Calculated properties

According to r2SCAN ΔSCF on r2SCAN+rVV10 geometries, a Cl atom (in Cl2H2NZr; bonded to Zr; accepting an H bond from N; Cl-Zr 2.52 Å) of the adsorbed product of the step N-ZrCl3* + NH3 → N-ZrCl2(NH2)* + HCl (earlier: ZrCl4 binds at N-H and loses Cl as HCl) on (0001) face of beta-Si₃N₄ bearing 6.0 NH₂ and 6.0 NH species per square nanometre (coverage 0.67 per nm²) (remark: its lab check passed, but had no case like this; the product may have lower forms) has a Cl 2p3/2 BE (vs. E_vac of the adsorbate-free surface, one-point calibration to experiment) of 201.90 eV.
At the r2SCAN ΔSCF on r2SCAN+rVV10 geometries level, a Cl atom (bonded to Al, and to Al of the surface) of intact adsorbed AlMe2Cl on clean α-Al₂O₃(0001) surface (coverage 0.73 per nm²) (remark: its lab check passed, but had no case like this) shows a Cl 2p3/2 BE (vs. E_vac of the adsorbate-free surface, one-point calibration to experiment) of 204.90 eV.